zinc-blende InP (F-43m), Te on the P site, +1 charge state, excluding phonon scattering by free carriers / PBEsol (partly with r2SCAN force constants) + T-matrix and Boltzmann transport (remark: the same calculation in r2SCAN missed its lab check on dopants that give free carriers; the defect's scattering is probably a little low) / lattice thermal conductivity at 300 K (1e17 defects/cm³): 50.8 W/(m K) / lattice thermal conductivity at 300 K (1e18 defects/cm³): 48.0 W/(m K) / lattice thermal conductivity at 300 K (1e19 defects/cm³): 37.1 W/(m K) / lattice thermal conductivity at 300 K (1e20 defects/cm³): 21.7 W/(m K) / lattice thermal conductivity at 300 K (1e21 defects/cm³): 9.86 W/(m K)
single-atom Ga on a suspended graphene sheet with a 4N-substituted divacancy rim / HSE06+rVV10 on r2SCAN+rVV10 geometries (remark: the same calculation in r2SCAN+rVV10 missed its lab check) / binding energy (at its deepest site, against the free atom, positive if bound): 5.33 eV / energy relative to an adatom on the pristine sheet (at its deepest site): -4.33 eV